First-principles data

[r2SCAN] Rb4CdU3O12 (Im-3m): conduction-band density-of-states effective mass = 20 mₑ, effective density of states for electrons at T = 300 K = 2.3e+21 per cm³, energy difference between the first and second conduction bands = 0.00 eV, effective hole mass = 2.4 mₑ, density-of-states mass m_d* for holes = 11 mₑ, 300 K effective density of valence-band states N_V = 9.1e+20 per cm³
[r2SCAN+rVV10] potassium sodium mercury telluride (KNaHgTe2) (I-4m2): conduction-band density-of-states effective mass = 0.12 mₑ, effective density of states for electrons at T = 300 K = 1.1e+18 per cm³, energy difference between the first and second conduction bands = 2.34 eV, effective hole mass = 0.30 mₑ, density-of-states mass m_d* for holes = 1.1 mₑ, 300 K effective density of valence-band states N_V = 2.8e+19 per cm³
[r2SCAN] Na2CdZrS4 (P2/m): conduction-band density-of-states effective mass = 1.3 mₑ, effective density of states for electrons at T = 300 K = 3.8e+19 per cm³, energy difference between the first and second conduction bands = 1.07 eV, effective hole mass = 0.75 mₑ, density-of-states mass m_d* for holes = 1.7 mₑ, 300 K effective density of valence-band states N_V = 5.4e+19 per cm³
[r2SCAN] Rb3AgF6 (P21/c): conduction-band density-of-states effective mass = 31 mₑ, effective density of states for electrons at T = 300 K = 4.4e+21 per cm³, CB1–CB2 separation within the CBM spin channel = 0.00 eV, density-of-states mass m_d* for holes = 36 mₑ, 300 K effective density of valence-band states N_V = 5.5e+21 per cm³, splitting between the top valence band and the next same-spin band = 0.00 eV